Simulation summary

Task: estimate the TASK result for missing In atom near the interface of amorphous HfO2 with amorphous In2O3 (z = 3.0 Å into amorphous In2O3, with z = 0 at interface 1) (remark: one site in one model; a metastable level in HSE06; the glass itself may hold the carrier; includes a wider rearrangement of the stack; the same calculation in HSE06 missed its lab check).
Answer: transition level above valence band of amorphous In2O3 (+1/0) 1.29 eV, transition level above valence band of amorphous In2O3 (0/-1) 0.57 eV and transition level above valence band of amorphous In2O3 (-2/-3) 0.38 eV